Calculated properties

We ran r²SCAN on K5H3F2 (C2/m) and found that its DOS effective mass m<sub>d</sub>* of the conduction band is 1.2 m₀, its conduction-band effective DOS at 300 K is 3.3e+19 cm⁻³, its energy distance from the lowest conduction band to the next is 0.54 eV, its hole effective mass m<sub>h</sub>* is 2.6 m₀, its valence-band density-of-states effective mass is 5.7 m₀ and its effective density of states in the valence band at 300 K is 3.4e+20 cm⁻³.
We ran r2SCAN+rVV10 on CdI<sub>2</sub> (R-3m, no. 166) and found that its DOS effective mass m<sub>d</sub>* of the conduction band is 2.0 m₀, its conduction-band effective DOS at 300 K is 7.3e+19 cm⁻³, its energy distance from the lowest conduction band to the next is 0.00 eV, its hole effective mass m<sub>h</sub>* is 1.4 m₀, its valence-band density-of-states effective mass is 5.2 m₀ and its effective density of states in the valence band at 300 K is 3e+20 cm⁻³.
We ran r²SCAN on Ca6PbO8 (Fm-3m) and found that its DOS effective mass m<sub>d</sub>* of the conduction band is 0.44 m₀, its conduction-band effective DOS at 300 K is 7.4e+18 cm⁻³, its energy distance from the lowest conduction band to the next is 2.35 eV, its hole effective mass m<sub>h</sub>* is 2.7 m₀, its valence-band density-of-states effective mass is 6.3 m₀ and its effective density of states in the valence band at 300 K is 4e+20 cm⁻³.
We ran r2SCAN+rVV10 on RuKH<sub>2</sub>Br<sub>8</sub> (C2/m, no. 12) and found that its DOS effective mass m<sub>d</sub>* of the conduction band is 2.1 m₀, its conduction-band effective DOS at 300 K is 7.9e+19 cm⁻³, its splitting between the lowest CB and the next like-spin CB is 0.11 eV, its hole effective mass m<sub>h</sub>* is 1.2 m₀, its valence-band density-of-states effective mass is 2.7 m₀ and its effective density of states in the valence band at 300 K is 1.1e+20 cm⁻³.
When C5H10N2O7P2 (P-1) is calculated with r2SCAN+rVV10, the DOS effective mass m<sub>d</sub>* of the conduction band is 10 m₀, the conduction-band effective DOS at 300 K is 8.1e+20 cm⁻³, the energy distance from the lowest conduction band to the next is 0.00 eV, the hole effective mass m<sub>h</sub>* is 6.7 m₀, the valence-band density-of-states effective mass is 5.1 m₀ and the effective density of states in the valence band at 300 K is 2.9e+20 cm⁻³.
We ran r2SCAN+rVV10 on K<sub>6</sub>OI<sub>2</sub>Cl<sub>2</sub> (C2/m, no. 12) and found that its DOS effective mass m<sub>d</sub>* of the conduction band is 0.51 m₀, its conduction-band effective DOS at 300 K is 9.2e+18 cm⁻³, its energy distance from the lowest conduction band to the next is 1.68 eV, its valence-band density-of-states effective mass is 33 m₀, its effective density of states in the valence band at 300 K is 4.8e+21 cm⁻³ and its energy spacing of the two uppermost valence bands is 0.02 eV.
We ran r²SCAN on orthorhombic perovskite PbSrO<sub>3</sub> and found that its DOS effective mass m<sub>d</sub>* of the conduction band is 0.60 m₀, its conduction-band effective DOS at 300 K is 1.2e+19 cm⁻³, its energy distance from the lowest conduction band to the next is 1.96 eV, its hole effective mass m<sub>h</sub>* is 1.2 m₀, its valence-band density-of-states effective mass is 3.0 m₀ and its effective density of states in the valence band at 300 K is 1.3e+20 cm⁻³.
When 3R-NbS<sub>2</sub> is calculated with r2SCAN+rVV10, the DOS effective mass m<sub>d</sub>* of the conduction band is 6.8 m₀, the conduction-band effective DOS at 300 K is 4.5e+20 cm⁻³, the splitting between the lowest CB and the next like-spin CB is 0.09 eV, the hole effective mass m<sub>h</sub>* is 3.6 m₀, the valence-band density-of-states effective mass is 6.8 m₀ and the effective density of states in the valence band at 300 K is 4.4e+20 cm⁻³.
We ran r²SCAN on BiErGeO<sub>5</sub> (Pbca, no. 61) and found that its DOS effective mass m<sub>d</sub>* of the conduction band is 0.54 m₀, its conduction-band effective DOS at 300 K is 9.9e+18 cm⁻³, its energy distance from the lowest conduction band to the next is 0.32 eV, its hole effective mass m<sub>h</sub>* is 4.6 m₀, its valence-band density-of-states effective mass is 6.1 m₀ and its effective density of states in the valence band at 300 K is 3.8e+20 cm⁻³.
We ran r²SCAN on Ba<sub>2</sub>LiNaH<sub>6</sub> (Fm-3m, no. 225) and found that its DOS effective mass m<sub>d</sub>* of the conduction band is 0.90 m₀, its conduction-band effective DOS at 300 K is 2.1e+19 cm⁻³, its energy distance from the lowest conduction band to the next is 0.34 eV, its hole effective mass m<sub>h</sub>* is 0.57 m₀, its valence-band density-of-states effective mass is 1.2 m₀ and its effective density of states in the valence band at 300 K is 3.1e+19 cm⁻³.
When ordered ZnTe<sub>0.5</sub>Se<sub>0.5</sub> (P-4m2, no. 115) is calculated with r2SCAN+rVV10, the DOS effective mass m<sub>d</sub>* of the conduction band is 0.13 m₀, the conduction-band effective DOS at 300 K is 1.2e+18 cm⁻³, the energy distance from the lowest conduction band to the next is 1.46 eV, the hole effective mass m<sub>h</sub>* is 0.48 m₀, the valence-band density-of-states effective mass is 1.2 m₀ and the effective density of states in the valence band at 300 K is 3.1e+19 cm⁻³.
When double perovskite ReCdBa<sub>2</sub>O<sub>6</sub> is calculated with r²SCAN, the DOS effective mass m<sub>d</sub>* of the conduction band is 5.2 m₀, the conduction-band effective DOS at 300 K is 3e+20 cm⁻³, the splitting between the lowest CB and the next like-spin CB is 0.07 eV, the spin splitting between the conduction band edges is 0.26 eV, the hole effective mass m<sub>h</sub>* is 5.6 m₀ and the valence-band density-of-states effective mass is 11 m₀.